Calculated properties

RPBE on r2SCAN geometries gives Y migration by the vacancy mechanism in Ta2AlC [P63/mmc] (starting from Y on Al's site and a vacancy of Al, whose lowest pair has Y moved to Ta's site) (remark: not checked against measurements; an upper bound; activation energies built on it missed their lab check) an activation energy for migration within the (001) plane of 1.14 eV and an energy of the highest solute–vacancy exchange transition state above the lowest-energy solute–vacancy pair of 0.97 eV.